Computed values

Crystal; Space group; Functional; Average volume per atom [Å3/atom]
Cu5Co6O12; R3m; r2SCAN+U+rVV10; 10